First-principles data

1. Co<sub>2</sub>Nb (Fd-3m), Ta-on-Nb substitution (TaNb), 1-in-8 replacement: DFT-PBEsol density of states within about 0.4 eV of the Fermi energy 1.497 states/eV per atom
2. MoO<sub>6</sub>Ta<sub>3</sub> (R3): r²SCAN+rVV10 density of states within about 0.4 eV of the Fermi energy 0.519 states/eV per atom
3. HfZrN2 (Pmma): DFT-PBEsol density of states within about 0.4 eV of the Fermi energy 0.247 states/eV per atom
4. HgPPt<sub>5</sub> (P4/mmm): DFT-PBEsol density of states within about 0.4 eV of the Fermi energy 0.477 states/eV per atom